Calculated properties

Al5Ga3N6Sb2 (Cm); DFT (PBEsol); formation energy per atom: -0.43 eV per atom
CoNi₅Cu₄ (P4/mmm), uniaxial [100] strain of -1.6%; EAM (force field); cell volume per atom: 11.2 Å³/atom
USi₃ (Pm-3m), (001) biaxial strain, ε_∥ = +1.5%, ε_⊥ = 0; PET-OMat-S (machine-learned potential) (remark: without LO-TO splitting); highest-frequency Γ mode without LO–TO splitting: 316 cm^-1
CsCl-type PbSe; MS-B86bl (remark: doubtful); DOS near E_F (about ±0.2 eV): 0.432 states/eV per atom
Hf₃TiTa₄Si₄ (Amm2); BEEF-vdW; calculated E_g: 0.00 eV
Ga₂Al₄P₃Sb₃ (Pmm2); AM05; formation energy per atom: -0.23 eV per atom
In₄C₃ (R-3m); DFT (r2SCAN); formation energy per atom: 0.84 eV per atom
Ag₂BiSbO₄ (C2), keeping the K₂BiSbO₄ lattice; DFT-LDA; hole conductivity effective mass (directional harmonic mean): 1.141 m0